LiBO2 (space group P21/c), neutral B vacancy, 32-atom cell by PBEsol => net magnetic moment of the simulation cell (spin only) 3 μB, maximum atom-resolved spin moment 0.868 μB
Pb3ZrTi2O9 (space group P4mm), neutral O vacancy (site 2 of 6), 30-atom cell by PBE (remark: doubtful) => net magnetic moment of the simulation cell (spin only) 0.307 μB, maximum atom-resolved spin moment 0.125 μB
CdNiO2 (space group R-3m), neutral Ni vacancy (V_{Ni}), supercell size: 32 atoms by PBE (remark: doubtful: the moment doesn't fit the electron count, so bands are partly filled on this k-mesh) => net magnetic moment of the simulation cell (spin only) 2.63 μB, maximum atom-resolved spin moment 1.474 μB
Ge3Si3N8 (space group P-6), C dopant on a N site (C_{N}) (next to 3 Si), 1/16 substitution by r2SCAN => net magnetic moment of the simulation cell (spin only) 0.999 μB, maximum atom-resolved spin moment 0.395 μB